- β-GaN(110) surface, 9.5 Å thick: HSE06@PBE computed E_g 2.83 eV; vs measured: bulk GaN (sphalerite, F-43m): band gap = 3.27 eV